Simulation summary

CaZnSnO₄ (calcium zinc tin oxide) [Imma] / r2SCAN meta-GGA / shear modulus: 30.5 GPa / modulus of elasticity in tension: 85.1 GPa / Poisson's ratio σ: 0.39 / theoretical density: 5.18 g/cc / bulk modulus (K): 134 GPa / universal anisotropy factor AU: 4.9
SnRbSeS₂ [P1̄] / HSE06 hybrid DFT / calculated Eg (direct): 2.43 eV / calculated band gap with SOC: 2.06 eV / calculated minimum vertical band gap in the presence of SOC: 2.43 eV
Rh₂CaB₂N [I4/mmm] / r2SCAN meta-GGA / ρλ product along the least favorable axis: 34.8 ×10⁻¹⁶ Ω m²
Ta5Mo2 [P-1] / r2SCAN meta-GGA / interband ε2 at 3 eV: 18 / interband ε2 at 5 eV: 17
AlAgBr₂Cl₂ [P1] / r²SCAN+rVV10 / Vzz at the Ag nucleus: 1.03 ×10²¹ V/m² / asymmetry parameter η of the Ag EFG tensor: 0.50 / Vzz at the Al nucleus: 0.52 ×10²¹ V/m² / asymmetry parameter η of the Al EFG tensor: 0.41 / Al quadrupolar coupling constant CQ (absolute value): 1.83 MHz / highest pure quadrupole resonance frequency of aluminum: 0.531 MHz
Sc₂ZrRu₅Si₂ (scandium zirconium ruthenium silicide) [P4/mbm] / r2SCAN meta-GGA / ε′(633 nm): 13 / imaginary part of the dielectric function at 633 nm: 18
Mg2PaOsO8 [Cmmm] / r2SCAN meta-GGA / conduction-band effective mass along b: 1.8 mₑ / a-axis electron effective mass: 4.1 mₑ / electron effective mass along c: 47 mₑ
Na₂PbSnS₄ (sodium lead tin sulfide) [Pmn2₁] / r²SCAN+rVV10 / lead 6s occupation number per atom: 1.9 / mean energy of the filled lead 6s states measured from the valence band edge: -6.59 eV / lead 6p occupation number per atom: 1.6 / tin 5s occupation number per atom: 1.2 / mean energy of the filled tin 5s states measured from the valence band edge: -7.91 eV / tin 5p occupation number per atom: 2.0
Sc-Ru-Pd compound Sc₆RuPd₅ [Cmmm] / r2SCAN meta-GGA / bare intraband plasma frequency ħω_p: 5.32 eV / minimum unscreened plasma energy over polarizations: 5.14 eV / ħω of the lowest plasmon: 11.07 eV / quasi-static Q_LSPR (−ε1/ε2) at 633 nm: 0.38 / solar-weighted absorptance of an optically thick sample: 39 % / daylight transmittance of a 10 nm film: 46 %
Ti4MoSe4 [I4/m] / r2SCAN meta-GGA / Fermi-level DOS projected onto Ti 3d orbitals (per eV per Ti atom): 0.83 / Fermi-level DOS projected onto Mo 4d orbitals (per eV per Mo atom): 0.20 / Fermi-level DOS projected onto Se 4p orbitals (per eV per Se atom): 0.063
YNiAl3 [Pnma] / r2SCAN meta-GGA / reflectance trough wavelength: 520 nm / dip reflectivity R_dip: 48 %
AgBiS₂ (silver bismuth sulfide) [R3̄m] / r2SCAN meta-GGA / electron effective mass in the ab plane: 0.19 mₑ / electron effective mass along c: 2.1 mₑ